At the SCAN level, a two-dimensional crystal of triclinic ISi$_{2}$Te$_{2}$ [P$\bar{1}$] (1 layer thick) shows an electron affinity (EA) of 3.37 eV.
According to vdW-DF2, the (100) surface plane of tetragonal GaN$_{4}$PZn$_{2}$ [I$\bar{4}$] (6.7-Å-thick slab) (remark: doubtful: the cell's symmetry or starting geometry may have kept it from a lower structure) has an electron affinity (EA) of 6.35 eV.